Computed values

WC run on VTaCSi [R3m, rhombohedral] finished: DOS near EF (about ±0.2 eV) = 0.901 states/eV per atom, average Fermi velocity = 3.472 10⁵ m/s